Calculated properties

HSE06 on r2SCAN+rVV10 geometries gives Ca/Ge co-substituted AlN in the layered hexagonal phase, kept flat, with cation-site fractions of 16.7% and 16.7%, respectively (stress-free, Al32Ca8Ge8N48 SQS supercell, one configuration) (remark: this method missed its lab check) a calculated band gap (counting any defect levels) of 2.6 eV. HSE06 on r2SCAN geometries gives an O atom (bonded to 1 In, 1 Ga and 2 Zn; 3.51 Å from the defect) at interstitial H (charge -1; as a hydroxyl; nearest metals Ga at 2.4 Å, Ga at 2.5 Å, In at 2.6 Å, In at 2.7 Å and Zn at 3.2 Å) in amorphous InGaZnO_x (In/Ga/Zn molar ratio 3/1/2) (remark: such values missed their lab check; a learned potential made the glass; it may ionize in a larger cell; metals trap two of the electrons, and in HSE06 such forms are almost never as stable as charge +1) an electric quadrupole coupling constant C_Q of the O-17 nucleus of 1.77 MHz. transition-state theory with Eckart tunneling on r2SCAN-D4//ωB97X-D3(BJ) gives the vapor-phase ligand metathesis of ReF6 with Al(CH3)2Cl giving ReClF5 and Al(CH3)2F (remark: not checked against measurements; overstated, as the saddle lies below the reactants; strong spin-orbit coupling is left out) a log10 k_HPL at 100 °C (k in cm³/molecule/s) of -14.8, a log10 k_HPL at 200 °C (k in cm³/molecule/s) of -14.9, a log10 k_HPL at 300 °C (k in cm³/molecule/s) of -15.0 and a log10 k_HPL at 400 °C (k in cm³/molecule/s) of -15.0. HSE06 on r2SCAN geometries predicts that an In atom (bonded to 5 O; to 6 O without the defect; 3.87 Å from the defect) at interstitial H (charge +1; as a hydroxyl; nearest metals Ga at 2.4 Å, In at 2.6 Å, Ga at 2.7 Å, Ga at 3.1 Å and Ga at 3.2 Å) in amorphous InGaZnO_x (In/Ga/Zn molar ratio 3/2/1) (remark: such values missed their lab check, which had only other elements; a learned potential made the glass; includes a lasting rearrangement of the glass) has a ¹¹⁵In NMR quadrupolar coupling parameter C_Q of -223 MHz.